Calculated properties

Within revPBE, the (0001) surface of hcp Zn in P63/mmc (16.2 Å film) is found to have a DOS near E_F (about ±0.2 eV) of 0.202 states/eV per atom.

Within r2SCAN, the (010) surface of WRuO4 in Cmmm (6.8 Å film) is found to have a DOS near E_F (about ±0.2 eV) of 0.429 states/eV per atom.

a NiAs-type CrTe(10-10) slab (3.5 Å film) was studied in LDA, where its DOS near E_F (about ±0.2 eV) equals 0.355 states/eV per atom, its electron spin polarization in an energy window around E_F equals 62.40 % and its largest on-site spin moment equals 4.073 Bohr magnetons.

Within PBE+D3, a hexagonal Cu2SnBi(11-20) slab in P-6m2, #187 (4.2 Å film) (remark: doubtful) is found to have a DOS near E_F (about ±0.2 eV) of 0.393 states/eV per atom.

monoclinic SnSi2CGe2 in Cm, #8 was studied in LDA, where its DOS near E_F (about ±0.2 eV) equals 0.165 states/eV per atom.

cubic LiCdPtSn in F-43m, #216 was studied in r2SCAN, where its DOS near E_F (about ±0.2 eV) equals 0.256 states/eV per atom and its average electron speed at the Fermi level equals 10.22 10⁵ m/s.

Within PBE, a tetragonal Ni2B(1 0 1) slab in I4/mcm, #140 (4.9 Å film) (remark: doubtful) is found to have a DOS near E_F (about ±0.2 eV) of 0.541 states/eV per atom.

The (100) surface of PdNiB in Pmn21 (7.7 Å film) was studied in LDA, where its DOS near E_F (about ±0.2 eV) equals 0.519 states/eV per atom.

Within PBEsol, a tetragonal WSi2(0 0 1) slab in I4/mmm, #139 (7.9 Å film) is found to have a DOS near E_F (about ±0.2 eV) of 0.634 states/eV per atom.

A slab model of the (110) surface of FeAl (about 8 Å thick, with Sn for the outermost Al) was studied in PBE (remark: doubtful), where its DOS near E_F (about ±0.2 eV) equals 0.995 states/eV per atom.

Within PBE, the (110) surface of rock-salt LuS in Fm-3m (7.5 Å film) (remark: doubtful) is found to have a DOS near E_F (about ±0.2 eV) of 0.451 states/eV per atom.

Within PBEsol, a slab model of the (001) surface of TaC (about 11 Å thick, with Nb for the outermost Ta) is found to have a DOS near E_F (about ±0.2 eV) of 0.335 states/eV per atom.

Within PBEsol, a monoclinic PtCu3(0 1 0) slab in C2/m, #12 (6.8 Å film) (remark: doubtful) is found to have a DOS near E_F (about ±0.2 eV) of 0.418 states/eV per atom.

Within PBE, the (11-20) surface of Cr2AsSb in P-6m2 (3.8 Å film) is found to have a DOS near E_F (about ±0.2 eV) of 0.466 states/eV per atom, an electron spin polarization in an energy window around E_F of 59.56 % and a largest on-site spin moment of 3.117 Bohr magnetons.

Within r2SCAN, a cubic WGe(0 0 1) slab in P213, #198 (10.0 Å film) is found to have a DOS near E_F (about ±0.2 eV) of 0.482 states/eV per atom.

a trigonal Nb2Mn(0001) slab in P-3m1, #164 (8.5 Å film) was studied in LDA (remark: doubtful), where its DOS near E_F (about ±0.2 eV) equals 0.862 states/eV per atom.

La2GaAl2As in Imm2 was studied in r2SCAN, where its DOS near E_F (about ±0.2 eV) equals 0.207 states/eV per atom.

a cubic CdSe(1 1 0) slab in Fm-3m, #225 (12.0 Å film) was studied in PBEsol, where its DOS near E_F (about ±0.2 eV) equals 0.139 states/eV per atom.

Within LDA (VWN), a cubic NiSi2(1 1 1) slab in Fm-3m, #225 (12.5 Å film) is found to have a DOS near E_F (about ±0.2 eV) of 0.319 states/eV per atom.

Within PBE, orthorhombic ordered PdSi0.5Ge0.5 in Pmc21, #26 is found to have a DOS near E_F (about ±0.2 eV) of 0.245 states/eV per atom.

trigonal In2NP in P3m1, #156 was studied in LDA, where its DOS near E_F (about ±0.2 eV) equals 0.131 states/eV per atom.

an orthorhombic Ta2VC3(0 0 1) slab in Immm, #71 (18.6 Å film) was studied in LDA, where its DOS near E_F (about ±0.2 eV) equals 0.541 states/eV per atom.

Within PBE, an orthorhombic Hf3ZrCN(0 1 0) slab in Amm2, #38 (15.1 Å film) is found to have a DOS near E_F (about ±0.2 eV) of 0.618 states/eV per atom.

Within PBEsol, an orthorhombic ordered WGe0.5Si1.5(0 1 0) slab in Amm2, #38 (4.6 Å film) is found to have a DOS near E_F (about ±0.2 eV) of 0.801 states/eV per atom.